Within GGA-PBEsol, MgFePdPt in Pmmm, No. 47 is found to have an average DOS within approximately ±0.4 eV of the Fermi level of 0.673 states/eV per atom, a spin polarization near E_F of -60.70 % and a maximum site-projected spin moment of 3.078 μB.

Sr2RhCdN in P4/mmm, No. 123 (uniaxially strained by +1% along [001]) was studied in r²SCAN, where its calculated energy gap equals 0.0 eV.

PdPt2Sb2 in R-3m, No. 166 (uniaxially strained by +1% along [11-20]) was studied in r²SCAN, where its unit cell dimension c equals 21.26 Å, its density equals 12.31 g/cm³, its mean nearest-neighbour (NN) spacing equals 2.654 Å, its distance from antimony to the closest atom in its first coordination shell equals 2.621 Å, its distance from antimony to the furthest atom in its first coordination sphere equals 2.818 Å and its mean transverse normal strain equals -0.417 %.

Within HLE17, ordered Sn0.5Si0.125Ge0.375 in R3m, No. 160 (uniaxially strained by -0.75% along [0001]) is found to have an average DOS within approximately ±0.2 eV of the Fermi level of 0.090 states/eV per atom.

Within HSE, CsKPdSi2 in P3m1, No. 156 (lattice parameters set to CsRbPdSi2 values) is found to have a CBM effective mass of 0.36 m₀.

RhRu5 in Cmmm, No. 65 was studied in DFT-LDA, where its calculated energy gap equals 0.0 eV.

B2PN in Amm2, No. 38 was studied in rev-vdW-DF2, where its cell volume per atom equals 12 Å^3/atom.

Within r2SCAN+D3(BJ), n-butane (C4H10) (at p = 3 GPa) is found to have a CBM effective mass of 1.81 m₀.

VFeNi4 in Cmmm, No. 65 (lattice parameters set to VFePd4 values) was studied in GGA-PBEsol (remark: doubtful), where its magnetization M equals 0.0 Bohr magnetons per atom.

Co4PdSi5 in P4/m, No. 83 was studied in SevenNet-l3i5 (machine-learned potential), where its cell volume per atom equals 11 Å^3/atom.

Within GFN1-xTB (tight binding), TaW7 in Cmmm, No. 65 (remark: without LO-TO splitting) is found to have an ω_max(Γ) of 252 cm⁻¹.

VZrCN in R3m (+1% uniaxial strain along [0001]) was studied in TPSS, where its cell volume per atom equals 11 Å^3/atom.

Within rev-vdW-DF2, WMoSe4 in Cmm2 is found to have a formation enthalpy of -0.6 eV/atom.

Within DFT-LDA, C18H14O2Se2 in P-1, No. 2 (remark: doubtful) is found to have a CBM effective mass of 1.29 m₀.

Within TASK, LiLuNiSi in F-43m is found to have a directional harmonic mean hole mass ⟨1/m_h*⟩⁻¹ of 0.286 m₀.

Within DFT-LDA, AgInSnTe4 in I-4, No. 82 (remark: doubtful: it includes the strain energy of another functional's geometry) is found to have a formation enthalpy of -0.1 eV/atom.